crystal	space group	case	theory	remark	result
β-Si3N4	-	Ge_Si-H_i, total magnetization (μB): 1 for q = -2, 0 for q = -3, metastable minimum for q = -3	HISS	it has rearranged away from the named sites; one charge is never the lowest (negative U); the pair isn't bound at some charges	mass-weighted lattice relaxation ΔQ between the -2 and -3 charge states 2.25 amu^½ Å; largest atomic displacement between the -2 and -3 charge states 0.21 Å
HfSiO4	I41/amd	Co on Hf's site, charge -3, spin 1, about C2v symmetry, nucleus: Co with 6 O at 2.15 to 2.28 Å, part of the defect and with the most spin	DD-PBE0 on HSE06 geometries	not checked against measurements	cobalt-59 electric quadrupole coupling constant eQV_zz/h -42.7 MHz
amorphous oxide of In and Zn in the atomic ratio 2:1	-	O atom (bonded to 3 In and 1 Zn; 3.81 Å from the defect) at interstitial H (charge +1; as a hydroxyl; nearest metals Zn at 2.4 Å, In at 2.6 Å, In at 2.8 Å, In at 2.9 Å and In at 3.0 Å)	LAK on r²SCAN geometries	such values missed their lab check; a learned potential made the glass; the structure isn't a minimum in HSE06; the sign means little, as η is near 1	¹⁷O QCC (C_Q) -1.87 MHz
ionization of the monoanion [Te(C4H3O6)(OH)4]⁻ to the dianion [Te(C4H2O6)(OH)4]²⁻ and H⁺ in aqueous media	-	ligand, in any protonation state: L-tartrate	r²SCAN-D4/SMD//B3LYP-D4 with no outer waters and a literature proton hydration energy	the same calculation in ωB97M-V/SMD missed its lab check; the method's mean absolute error on like measurements is 4.0 log units	negative base-10 logarithm of the acid dissociation constant at 25 °C 2.7
amorphous oxide of Ga and Zn in the atomic ratio 1:2	-	O atom (bonded to 2 Ga and 1 Zn; 3.37 Å from the defect) at an O vacancy (charge 0; the missing O was bonded to 1 Ga and 3 Zn; nearest metals Zn at 1.7 Å, Zn at 1.8 Å, Zn at 1.9 Å, Ga at 3.0 Å and Zn at 3.2 Å)	LAK on r²SCAN geometries	such values missed their lab check; a learned potential made the glass; includes a lasting rearrangement of the glass	¹⁷O QCC (C_Q) 4.35 MHz
bare α-quartz SiO2(0001), closed by siloxane bridges	-	etch step (*O)2SiF2 + H2O(g) → (*O)SiF2(OH) + *OH (H2O breaking the Si-O back bond; once the site has reacted with 2 HF), 1.44 nm² cell	transition-state theory on ωB97M-V//r²SCAN+rVV10	r2SCAN+rVV10 missed its lab check on barriers	log10 of the reaction rate per free site (s⁻¹) from the gas at 1 Torr and 25 °C -11.0; log10 of the reaction rate per free site (s⁻¹) from the gas at 1 Torr and 250 °C -5.8; log10 of the reaction rate per free site (s⁻¹) from the gas at 1 Torr and 600 °C -2.8; log10 k (k in s⁻¹) at 25 °C, starting from the adsorbed state -6.5; log10 k (k in s⁻¹) at 250 °C, starting from the adsorbed state 0.6; log10 k (k in s⁻¹) at 600 °C, starting from the adsorbed state 4.4
nickel at the coincidence-lattice interface of ruthenium (0001) with the nitrogen-terminated (111) face of TiN	-	substituting on the most compressed Ru site, one solute atom per 1.01 nm², matched at 16:13 surface cells, rotated by 13.9°, TiN strained by 0.3% and 0.3%	DFT-r2SCAN	not checked against measurements; an idealized interface, with no sites tried inside the TiN	dopant or impurity segregation energy, bulk Ru substitutional site as zero (negative if trapped) -0.31 eV
Si0.5Ge0.5(100)-2×1 with 1 ML of H (one on every dimer atom)	-	Cl atom (in Cl3Ti; bonded to Ti; one of 3 alike) of the adsorbed product of the step Si-H* + TiCl4 → Si-TiCl3* + HCl, 0.82 nm⁻² coverage	r²SCAN on r²SCAN+rVV10 geometries	one random arrangement of the alloy; the product may have lower forms; less sure, as electrons probably drifted into a level that the hole pulls down	atoms-in-molecules (AIM) charge on Cl with the core vacancy present and its charge counted 0.09 e; adsorbate's uptake of Bader electrons in response to core ionisation (overstates the charge transfer) 0.40
O2(ads) → 2 O(ads) on Ru(0001) covered with 9.8 CO nm⁻²	-	slab area 1.02 × 10⁻¹⁴ cm² per cell	harmonic transition-state theory on rev-vdW-DF2	this method missed its lab check on clean surfaces' barriers	log10(k1/s⁻¹), forward step, T = 200 °C 12.0; log10(k1/s⁻¹), forward step, T = 300 °C 12.2; log10(k1/s⁻¹), forward step, T = 400 °C 12.3; log10 of the reverse reaction rate per site in s⁻¹ at unit coverages and 300 °C -16.0
rhombohedral GaInZnO4	R3m	Sb_Ga, modeled as ordered, q = +2 defects at 1E20/cm³, 300 K, single-mode relaxation-time approximation, no phonon scattering by electrons or holes	PBEsol (partly with r²SCAN force constants) + T-matrix and Boltzmann transport	the same calculation in r2SCAN missed its lab check on dopants that give free carriers; the defect's scattering is probably a little low; the real, disordered material conducts heat much less well	phonon mean free path at 50% cumulative thermal conductivity 200 nm
gaseous GaCl2(OSiH3)	-	name: dichloro(siloxo)gallium	binary-encounter-Bethe (BEB) theory on G0W0 levels//ωB97X-D3(BJ)	not checked against measurements	electron energy E_max at peak ionization cross section 74 eV
dissociation of adsorbed Al(CH3)3 into adsorbed Al(CH3)2 and CH3 on Al-terminated Al3Ta(110) with 5.7 preadsorbed I atoms per nm²	-	slab area 1.4 × 10⁻¹⁴ cm² per cell	RPBE//rev-vdW-DF2	only an estimate, as no saddle converged; it binds differently on the clean surface; the clean surface's value is doubtful	transition-state destabilisation relative to the clean surface, both energies referenced to the gas (positive = less stable) 0.61 eV